First-principles data

With DFT-r2SCAN, we obtain for an Ag interstitial defect (Ag$_{\mathrm{i}}$) in CuAu-ordered Ga$_{0.5}$Al$_{0.5}$As (an ordered alloy) (remark: the guest may have taken a host atom's site) a distance from the Ag atom to its nearest neighbour, As (charge -1) of 2.43 Å.